According to PBEsol, the (11-20) surface of InGaAlAs3 (P3m1) (6.2 Å film) has a surface energy of 0.68 J/m2.

At the PBE+D3(BJ) level, a (110)-oriented film of ZnCdTe$_{2}$ (thickness ≈ 9 Å, S substituted for the outermost Te) shows an ionization energy of 5.45 eV.

According to PBEsol, monoclinic SnGeSi$_{4}$ (Cm) has a shortest distance between two atoms other than H of 2.349 Å.

At the PET-OMAD-S (machine-learned potential) level, monoclinic Ca$_{2}$Ge$_{2}$Se$_{3}$Te$_{3}$ (Cm) (remark: without LO-TO splitting) shows a highest zone-center phonon frequency of 209 cm-1.

At the r2SCAN level, tetragonal NiCo$_{2}$Fe$_{2}$Ru (I4mm) shows a net magnetic moment of 1.60 μB/atom.

According to LDA, the (110) B2 FeCo surface (Pm$\bar{3}$m) (5.9 Å thick layer) has a work function of 4.89 eV.

At the PBEsol level, Ga2AlSb3 (Pm) shows a computed widest gap near the Fermi level of 0.311 eV and a computed gap between filled and empty levels of 0.311 eV.

At the LAK level, rhombohedral GaBP$_{2}$ (R3m) (remark: doubtful: it includes the strain energy of another functional's geometry) shows a formation energy of -0.23 eV/atom.